Within PBEsol, a (100)-oriented surface of Cu3Ag5 (space group C2/m) (4.5 Å film) (remark: doubtful) is found to have an electronic DOS in a window of about ±0.2 eV centered on the Fermi energy of 0.337 states/eV per atom.
Within OFR2, L12 Al3Ti is found to have an electronic DOS in a window of about ±0.2 eV centered on the Fermi energy of 0.575 states/eV per atom and a mean carrier speed at the Fermi energy of 5.212 10⁵ m/s.
A (110)-oriented surface of AlMo (space group Fd-3m) (4.4 Å film) was studied in HSEsol, where its electronic DOS in a window of about ±0.2 eV centered on the Fermi energy equals 0.816 states/eV per atom.
A (001)-oriented surface of Al2CoY (space group Cmcm) (7.0 Å film) was studied in WC, where its electronic DOS in a window of about ±0.2 eV centered on the Fermi energy equals 0.551 states/eV per atom.
A (001)-oriented surface of Au2VNb2 (space group I4/mmm) (15.2 Å film) was studied in r2SCAN+SOC, where its electronic DOS in a window of about ±0.2 eV centered on the Fermi energy equals 0.760 states/eV per atom.
Within HSE06, a (11-20)-oriented surface of Y2TeSe (space group P6_3/mmc) (4.1 Å film) is found to have an electronic DOS in a window of about ±0.2 eV centered on the Fermi energy of 0.582 states/eV per atom.
A (100)-oriented surface of PtVNb6 (space group I4/mmm) (11.4 Å film) was studied in vdW-DF3-opt1, where its electronic DOS in a window of about ±0.2 eV centered on the Fermi energy equals 1.055 states/eV per atom.
A (001)-oriented surface of Ru6Ta5Zr (space group P2/m) (6.8 Å film) was studied in r2SCAN+SOC, where its electronic DOS in a window of about ±0.2 eV centered on the Fermi energy equals 0.563 states/eV per atom.
Within HISS, a (110)-oriented surface of In2CuLa (space group Cmcm) (8.3 Å film) is found to have an electronic DOS in a window of about ±0.2 eV centered on the Fermi energy of 0.598 states/eV per atom.
Within HSE06, GaZnSr (space group P6_3/mmc) is found to have an electronic DOS in a window of about ±0.2 eV centered on the Fermi energy of 0.675 states/eV per atom.
Within HSE06, a (110)-oriented surface of GaAuZr (space group Pnma) (3.4 Å film) is found to have an electronic DOS in a window of about ±0.2 eV centered on the Fermi energy of 0.472 states/eV per atom.
Within HISS, a (100) film of TaGa2Al (about 11 Å thick ({110} on the underlying tetragonal axes), with Cd for the outermost Al) is found to have an electronic DOS in a window of about ±0.2 eV centered on the Fermi energy of 0.355 states/eV per atom.
Within LDA, a two-dimensional crystal of NiTa2S4 (space group P-3m1) (2 layers) is found to have an electronic DOS in a window of about ±0.2 eV centered on the Fermi energy of 0.549 states/eV per atom and a maximum site-projected spin moment of 0.000 Bohr magnetons.
Within vdW-DF-C09, Al4CoY2Ge2 (space group I4/mmm) is found to have an electronic DOS in a window of about ±0.2 eV centered on the Fermi energy of 0.245 states/eV per atom.
Within r2SCAN, a (100)-oriented surface of Cu2Pd5Ti (space group I4/mmm) (5.9 Å film) is found to have an electronic DOS in a window of about ±0.2 eV centered on the Fermi energy of 0.542 states/eV per atom.
Within r2SCAN, a (010)-oriented surface of RuNb3 (space group Immm) (9.0 Å film) is found to have an electronic DOS in a window of about ±0.2 eV centered on the Fermi energy of 0.816 states/eV per atom.
The (010) surface of Ta5Mo (space group Cmmm) (6.9 Å film) was studied in LDA, where its electronic DOS in a window of about ±0.2 eV centered on the Fermi energy equals 1.220 states/eV per atom.
Within r2SCAN+D3(BJ), a two-dimensional crystal of WTa2S5Se (space group Cm) (1 layer) is found to have an electronic DOS in a window of about ±0.2 eV centered on the Fermi energy of 0.543 states/eV per atom.
A (010)-oriented surface of Al3NiY (space group Pnma) (6.0 Å film) was studied in rev-vdW-DF2, where its electronic DOS in a window of about ±0.2 eV centered on the Fermi energy equals 0.702 states/eV per atom.
Within PBEsol, a (101)-oriented surface of NiRu4Y5 (space group P4/mmm) (6.6 Å film) is found to have an electronic DOS in a window of about ±0.2 eV centered on the Fermi energy of 0.969 states/eV per atom.
Ti4AlSb (space group C2/m) was studied in PBEsol, where its electronic DOS in a window of about ±0.2 eV centered on the Fermi energy equals 0.869 states/eV per atom, its G_VRH equals 65.48 GPa, its Young's modulus E in the Hill approximation equals 167.2 GPa, its polycrystalline Poisson's ratio ν (Hill average) equals 0.277, its polycrystalline longitudinal sound velocity equals 6.173 km s⁻¹ and its transverse sound velocity vt of the polycrystalline aggregate equals 3.429 km s⁻¹.
The (110) surface of Sc3Ir2Ga4 (space group C2/m) (7.8 Å film) was studied in r2SCAN, where its electronic DOS in a window of about ±0.2 eV centered on the Fermi energy equals 0.613 states/eV per atom.
A (010)-oriented surface of Rh2Cr (space group Cmcm) (13.7 Å film) was studied in r2SCAN+rVV10, where its electronic DOS in a window of about ±0.2 eV centered on the Fermi energy equals 1.276 states/eV per atom.
Within r2SCAN+SOC, NbSiSb (space group P4/nmm) is found to have an electronic DOS in a window of about ±0.2 eV centered on the Fermi energy of 0.157 states/eV per atom.